1. CoNi3 (I4/mmm): r²SCAN magnetisation 1.12 T, spin polarisation at Fermi level -69 %; vs expt.: CoNi3 (Fm-3m): saturation moment per atom 0.9 μB (extrapolated to 0 K and infinite field, magnetic induction)